Simulation summary

At the transition-state theory on HSE06-D3(BJ)//r²SCAN+rVV10 with a CCSD(T) cluster correction level, the reaction O-Sn(NMe2)2(OH)* + H2O → O-Sn(NMe2)(OH)2* + HNMe2 (co-reactant's ligand exchange; following O-H* + Sn(NMe2)4 → O-Sn(NMe2)3* + HNMe2 and then O-Sn(NMe2)3* + H2O → O-Sn(NMe2)2(OH)* + HNMe2; the grafted Sn is bonded to one O of the surface) on α-cristobalite SiO2(101) with 4.9 single silanols per nm² (1.63 nm² cell) (remark: r2SCAN+rVV10 missed its lab check on barriers; the products lie above the transition state) shows a lg(k/s⁻¹) for passage over the barrier from the adsorbed state at 300 °C of 8.6 and a lg(k/s⁻¹) for passage over the barrier from the adsorbed state at 400 °C of 9.1.